a-InGaZnO₄ model prepared by cooling at 270 K/ps, O atom (bonded to 2 In and 1 Zn at 1.91 to 2.07 Å), pristine structure from quench run 2
functional: HSE06 on r2SCAN geometries
remark: such values missed their lab check; a learned potential made the glass
electric quadrupole coupling constant C_Q of the O-17 nucleus: 4.88 MHz